Formula & System & Functional & Remark & Minimum Ru-Mo distance between adsorbate Ru and surface Mo [angstrom] \\
\hline
RuCp2 adsorbed on bare Mo(110) & coverage 0.89 per nm², intact & vdW-DF2 & partly dissociated, with a bond stretched by over 18% & 2.45 \\